Calculated properties

When As2 Ga2 In1 P1 [P3m1, No. 156] (+3% biaxial strain in the (0001) plane) is calculated with r2SCAN, the atomic volume is 24.8 Å³ per atom.